Calculated properties

Formula & Symmetry & System & Method & Remark & E$_{vac}$ − E$_{VBM}$ [eV] \\
\hline
GaAl$_2$AsSb$_2$ & Cm, monoclinic & (010) facet, d$_{slab}$ = 8.5 Å & rSCAN & - & 5.19 \\
Sr$_2$SeBr$_2$ & R$\bar{3}$m, rhombohedral & free-standing 2D crystal, 3 ML & vdW-DF-C09 & - & 6.86 \\
HfO$_2$ (hafnia) & Pbcn, orthorhombic & (001) facet, d$_{slab}$ = 10.4 Å & HSE06 & - & 7.57 \\
TlCdSb & Pnma, orthorhombic & (010) facet, d$_{slab}$ = 9.9 Å & r2SCAN+SOC & - & 4.25 \\
KAuC$_2$ & P4/mmm, tetragonal & (110) facet, d$_{slab}$ = 14.9 Å & HSE06 & - & 5.56 \\
HgC$_4$N$_2$H$_4$Br$_2$ & C2/m, monoclinic & (100) facet, d$_{slab}$ = 17.9 Å & PBEsol & - & 5.82 \\
SrZrO3 & C2/c & (001) surface, 8.3 Å film & HLE16 & - & 7.12 \\
vacancy-ordered double perovskite cesium hexabromotellurate & - & (111) facet, d$_{slab}$ = 12.6 Å & r2SCAN & - & 6.15 \\
RbLi2YCl6 & #148 & (11-20) surface plane, 9.7 Å thick & PBEsol & - & 7.22 \\
TlBr (thallium(I) bromide) & P6$_3$/mmc, hexagonal & (11$\bar{2}$0) facet, d$_{slab}$ = 11.2 Å & sX-LDA & - & 5.66 \\
SrYAuSe$_3$ & P2$_1$/m, monoclinic & (010) facet, d$_{slab}$ = 10.2 Å & LDA & - & 5.51 \\
ZrSSe & P2/m & sheet, 3 layers & r2SCAN+rVV10 & - & 6.21 \\
RbBa2TaO5 & Immm & (100) surface, 8.1 Å film & r2SCAN & - & 3.53 \\
HgZn$_4$S$_2$Te$_3$ & Cm, monoclinic & (010) facet, d$_{slab}$ = 4.1 Å & vdW-DF3-opt1 & - & 5.74 \\
InAl$_2$NP$_2$ & Imm2, orthorhombic & (100) facet, d$_{slab}$ = 5.6 Å & r2SCAN+D4 & - & 5.60 \\
HfMo$_2$O$_8$ (hafnium molybdate) & - & V$_{\mathrm{O}}$ (q = 0) (2-fold site) in a sheet, 33-atom supercell & WC & - & 6.38 \\
beta-NaFeO2-type cadmium germanium nitride & - & (010) facet, d$_{slab}$ = 10.3 Å & HSEsol+SOC & - & 6.41 \\
RbSr$_2$TaO$_5$ & Immm, orthorhombic & (010) facet, d$_{slab}$ = 9.4 Å & r2SCAN & - & 4.98 \\
Sr$_2$HgAsSb & Cmc2$_1$, orthorhombic & (010) facet, d$_{slab}$ = 16.7 Å & r2SCAN & - & 2.70 \\
Zn2GaPN4 & I-4 & (100) surface, 6.7 Å film & vdW-DF2 & doubtful: the cell's symmetry or starting geometry may have kept it from a lower structure & 6.48 \\
Mg$_2$Cd$_3$S$_4$Te & R3m, rhombohedral & (11$\bar{2}$0) facet, d$_{slab}$ = 6.3 Å & HSE06 & - & 6.19 \\
YZnAsO & R-3m & (11-20) surface, 9.8 Å film & PBEsol & - & 4.07 \\
Sc$_4$N$_2$Se$_3$ & C2/m, monoclinic & (010) facet, d$_{slab}$ = 7.3 Å & PBEsol & - & 4.82 \\
Rb$_2$GeClBr$_3$ & Immm, orthorhombic & (100) facet, d$_{slab}$ = 12.9 Å & rMS-RPBEl & - & 4.61 \\